Within PBEsol+DMFT, MnGa<sub>2</sub>S<sub>2</sub>Se<sub>2</sub> (C2) is found to have a largest lasting magnetic moment of any d shell in the paramagnetic regime of 4.781 μB and a max. instantaneous d moment of 4.805 μB. La<sub>3</sub>Al<sub>4</sub>GaSnO<sub>14</sub> (C2) was studied in HSE06, where its calculated band-gap energy equals 5.8 eV.